tetragonal HfVSi (space group P4/nmm) / r2SCAN / unscreened intraband plasma energy 3.86 eV / minimum principal-axis bare plasma energy ħω_p,min 2.84 eV / lowest plasmon frequency 18.66 eV / fraction of incident sunlight absorbed by an opaque specimen 43 % / visible transmittance T_vis at a film thickness of 10 nm 21 % / spectral width of the hyperbolic regime 0.00 eV